r²SCAN+rVV10 predicts that a free-standing (111) slab of polar orthorhombic (Pca21) ZrO₂ with 5 cation layers (polar along c, each face carrying 5 H₂O per 46 Å² surface cell) (remark: not checked against measurements; includes the effect of the field from its faces' net charge) has a surface excess energy per unit area relative to the parent crystal and gaseous H₂O at 0 K, averaged over both sides of -0.436 J/m² and a formation energy relative to monoclinic P21/c bulk and gas-phase H₂O at 0 K of -89.9 meV per cation.
r²SCAN+rVV10 predicts that a free-standing (111) slab of polar orthorhombic (Pca21) HfO₂ with 5 cation layers (biaxially strained by -3%, bare surfaces, polar axis [001], surface polarity assigned as cut) (remark: not checked against measurements; the film left that phase as it relaxed, and what it became depends on the search) has a slab excess energy over the equally strained bulk, divided by the combined area of both faces of 1.465 J/m², an energy above the unstrained bulk P21/c phase of 518.5 meV per cation and an E_vac(P+ face) − E_vac(P− face) of -0.01 eV.
PBEsol on r²SCAN+rVV10 geometries gives a free-standing (001) slab of polar orthorhombic (Pca21) Hf₀.₅Zr₀.₅O₂ with 4 cation layers (polar axis ∥ c, alternating Hf/Zr planes, relaxed in-plane cell, as-cut areas, clean, +/− faces from as-cut P) (remark: not checked against measurements; the film left that phase as it relaxed, and what it became depends on the search) a slab energy in excess of the bulk crystal divided by the total area of both surfaces of 0.885 J/m², an E_rel (reference: bulk monoclinic P21/c) of 420.9 meV per cation and an E_vac(P+ face) − E_vac(P− face) of 0.00 eV.